First-principles data

At the DFT-r2SCAN level, AlZr2Ge3 (space group Amm2, orthorhombic) shows an interband ε2 (0.5 eV) of 33, an interband ε2 (0.75 eV) of 31, an interband ε2 (1 eV) of 30, an interband ε2 (1.25 eV) of 24, an interband ε2 (1.5 eV) of 23 and an interband ε2 (2 eV) of 22.